Compound  Symmetry  Method  Average layer-to-layer distance [angstrom]
SnHfSe4  C2/m  PBE+D3(BJ)  6.091